DFT results

[r2SCAN, with faces that a learned potential relaxed and DFT didn't] LiZnGa (Pnma): 5 nm particle formation energy from slabs optimized with a machine learning potential rather than DFT = -0.130 eV/atom
[r2SCAN+rVV10, with faces that a learned potential relaxed and DFT didn't] AuZrTe5 (Cmcm): 5 nm particle formation energy from slabs optimized with a machine learning potential rather than DFT = -0.392 eV/atom